{"formula": "bare Si(100) p(2×2) surface with tilted dimers", "case": "surface Si atom (bonded to 3 Si, and to Si of the adsorbate; 0.3 Å below the adsorbate-free surface's top heavy atom) beside reacted SiH3(NMe2) (split into SiH3 (on Si) and C2H6N (on Si)), surface coverage 0.85 nm⁻²", "xc": "r²SCAN+rVV10", "remark": "other products may be lower", "minimum bond distance r_min(Si–Si) [angstrom]": 2.36, "maximum Si–Si bond length [angstrom]": 2.41, "surface–adsorbate Si–Si bond distance [angstrom]": 2.34}